Simulation summary

r²SCAN gives a neutral Sb antisite on the In site (Sb_In) (next to 4 Au, 3 In and 3 Sn) in triclinic Au₄In₄Sn₃Sb (space group P1) (36-atom host supercell) a mean outward shift of the defect site's first shell of neighbours of 0.041 Å and a largest shift of a host atom of 0.072 Å.

r²SCAN gives a neutral Ca antisite on the Y site (Ca_Y) in monoclinic Ba₂CaYTe₄ (space group P2/m) (32-atom host supercell) a mean outward shift of the defect site's first shell of neighbours of 0.058 Å and a largest shift of a host atom of 0.061 Å.

r²SCAN predicts that a neutral Rh vacancy in HfZr2Rh2NiAl3 (space group Cm) (27-atom cell) has a mean outward shift of the defect site's first shell of neighbours of -0.010 Å and a largest shift of a host atom of 0.078 Å.

r²SCAN predicts that a neutral vacancy on the Ag sublattice (V_Ag) in tetragonal CsAgCl₂ (32-atom host supercell) has a mean outward shift of the defect site's first shell of neighbours of 0.097 Å and a largest shift of a host atom of 0.156 Å.

r²SCAN gives a neutral S antisite on the Se site (S_Se) (next to 4 Zn) in triclinic HgZn₅S₄Se₂ (space group P1) (24-atom host supercell) a mean outward shift of the defect site's first shell of neighbours of -0.078 Å and a largest shift of a host atom of 0.086 Å.

r²SCAN gives a neutral vacancy on the Mn sublattice (V_Mn) (13-fold site) in hexagonal Mn₆BGe₂ (space group P6̄2m) (27-atom host supercell) a mean outward shift of the defect site's first shell of neighbours of -0.047 Å and a largest shift of a host atom of 0.169 Å.

r²SCAN gives a neutral Al antisite on the Pd site (Al_Pd) (12-fold site) in orthorhombic PtPd₂Al (space group Fmmm) (32-atom host supercell) a mean outward shift of the defect site's first shell of neighbours of -0.011 Å and a largest shift of a host atom of 0.182 Å.

r2SCAN+rVV10 gives a neutral vacancy on the S sublattice (V_S) (site 1 of 8) in trigonal SnNb₂MoS₈ (space group P3m1) (36-atom host supercell) a mean outward shift of the defect site's first shell of neighbours of 0.224 Å and a largest shift of a host atom of 0.591 Å.

r²SCAN predicts that a neutral vacancy on the Y sublattice (V_Y) in monoclinic YAgSn₂Se₄ (space group P2/m) (32-atom host supercell) has a mean outward shift of the defect site's first shell of neighbours of 0.093 Å and a largest shift of a host atom of 0.150 Å.

PBEsol predicts that a neutral In antisite on the Nb site (In_Nb) in cubic NbFe₂In (space group Fm3̄m) (32-atom host supercell) has a mean outward shift of the defect site's first shell of neighbours of 0.035 Å and a largest shift of a host atom of 0.035 Å.

r²SCAN predicts that a neutral S vacancy in SnGe2STe2 (space group P3m1) (24-atom cell) has a mean outward shift of the defect site's first shell of neighbours of -0.099 Å and a largest shift of a host atom of 0.236 Å.

PBEsol predicts that a neutral vacancy on the Fe sublattice (V_Fe) in monoclinic FeCoP₄ (space group P2/m) (24-atom host supercell) has a mean outward shift of the defect site's first shell of neighbours of -0.073 Å and a largest shift of a host atom of 0.208 Å.

r²SCAN predicts that a neutral Ga antisite on the Al site (Ga_Al) in tetragonal CoGa₄Al (space group I4/mcm) (24-atom host supercell) has a mean outward shift of the defect site's first shell of neighbours of -0.002 Å and a largest shift of a host atom of 0.022 Å.

r²SCAN predicts that a neutral Ir vacancy in CaIr2In7 (space group I4/mmm) (30-atom cell) has a mean outward shift of the defect site's first shell of neighbours of 0.004 Å and a largest shift of a host atom of 0.123 Å.

r²SCAN predicts that a neutral vacancy on the Sn sublattice (V_Sn) in tetragonal AgSn₂ (space group I4/mmm) (27-atom host supercell) has a mean outward shift of the defect site's first shell of neighbours of -0.060 Å and a largest shift of a host atom of 0.124 Å.

r²SCAN predicts that a neutral Au antisite on the Co site (Au_Co) in rhombohedral AuCoO₂ (space group R3̄m) (28-atom host supercell) has a mean outward shift of the defect site's first shell of neighbours of 0.194 Å and a largest shift of a host atom of 0.196 Å.

r²SCAN gives a neutral vacancy on the Zn sublattice (V_Zn) in cubic Sr₄Zn (space group Pm3̄m) (35-atom host supercell) a mean outward shift of the defect site's first shell of neighbours of -0.048 Å and a largest shift of a host atom of 0.048 Å.

r²SCAN predicts that a neutral vacancy on the Cd sublattice (V_Cd) in tetragonal BeCdSe₂ (space group I4̄2d) (32-atom host supercell) has a mean outward shift of the defect site's first shell of neighbours of 0.143 Å and a largest shift of a host atom of 0.154 Å.

r²SCAN predicts that a neutral Ta antisite on the Cr site (Ta_Cr) in tetragonal TaMo₂CrN₂ (space group P4mm) (24-atom host supercell) has a mean outward shift of the defect site's first shell of neighbours of 0.024 Å and a largest shift of a host atom of 0.030 Å.

r²SCAN predicts that a neutral vacancy on the N sublattice (V_N) (next to 3 Nb and 3 Y) in orthorhombic YNbN₂ (space group Pnma) (32-atom host supercell) has a mean outward shift of the defect site's first shell of neighbours of 0.050 Å and a largest shift of a host atom of 0.101 Å.

r²SCAN gives a neutral vacancy on the Cd sublattice (V_Cd) (site 2 of 3) in trigonal Cd₆S₅Se (space group P31m) (36-atom host supercell) a mean outward shift of the defect site's first shell of neighbours of -0.073 Å and a largest shift of a host atom of 0.138 Å.

r²SCAN predicts that a neutral vacancy on the Sr sublattice (V_Sr) (5-fold site) in orthorhombic SrRuO₃ (monostrontium ruthenate) (space group C222₁) (40-atom host supercell) has a mean outward shift of the defect site's first shell of neighbours of 0.092 Å and a largest shift of a host atom of 0.155 Å.

r²SCAN gives a neutral Ti antisite on the Sr site (Ti_Sr) (site 2 of 4) in tetragonal Ba₃Sr₅Ti₈O₂₄ (space group P4/mmm) (40-atom host supercell) (remark: doubtful: the cell's symmetry or starting geometry may have kept it from a lower structure) a mean outward shift of the defect site's first shell of neighbours of -0.043 Å and a largest shift of a host atom of 0.209 Å.

r²SCAN gives a neutral vacancy on the Mg sublattice (V_Mg) (next to 2 Au, 5 La, 4 Mg and 1 Pd) in orthorhombic Mg₄La₂PdAu (space group Amm2) (32-atom host supercell) a mean outward shift of the defect site's first shell of neighbours of -0.006 Å and a largest shift of a host atom of 0.117 Å.

r²SCAN predicts that a neutral vacancy on the Nb sublattice (V_Nb) in trigonal NbMoN (space group P3m1) (27-atom host supercell) has a mean outward shift of the defect site's first shell of neighbours of -0.107 Å and a largest shift of a host atom of 0.160 Å.

r²SCAN predicts that a neutral vacancy on the La sublattice (V_La) (next to 1 Ga, 3 La and 2 Si) in triclinic La₈Ga₂Si (space group P1̄) (33-atom host supercell) has a mean outward shift of the defect site's first shell of neighbours of -0.092 Å and a largest shift of a host atom of 0.758 Å.

r²SCAN predicts that a neutral vanadium antisite on the In site in cubic V₆MnIn (space group Pm3̄) (32-atom host supercell) has a mean outward shift of the defect site's first shell of neighbours of -0.089 Å and a largest shift of a host atom of 0.090 Å.

PBEsol predicts that a neutral vacancy on the Pt sublattice (V_Pt) (site 1 of 4) in tetragonal Fe₂Pt₉Ag (space group P4/mmm) (48-atom host supercell) has a mean outward shift of the defect site's first shell of neighbours of -0.040 Å and a largest shift of a host atom of 0.148 Å.

PBEsol gives a neutral vacancy on the Sn sublattice (V_Sn) in orthorhombic ZnSnSiO₅ (space group Amm2) (48-atom host supercell) a mean outward shift of the defect site's first shell of neighbours of 0.123 Å and a largest shift of a host atom of 0.427 Å.

r²SCAN predicts that a neutral Se vacancy (site 2 of 2) in RbCrSe2 (space group R3m) (28-atom cell) has a mean outward shift of the defect site's first shell of neighbours of 0.166 Å and a largest shift of a host atom of 0.166 Å.

r²SCAN predicts that a neutral Ac antisite on the Y site (Ac_Y) in monoclinic Na₂AcYSe₄ (space group P2/m) (32-atom host supercell) has a mean outward shift of the defect site's first shell of neighbours of 0.165 Å and a largest shift of a host atom of 0.193 Å.

HSE06 gives a neutral S vacancy in Cs2Pt3S4 (space group Fmmm) (36-atom cell) a mean outward shift of the defect site's first shell of neighbours of 0.003 Å and a largest shift of a host atom of 0.266 Å.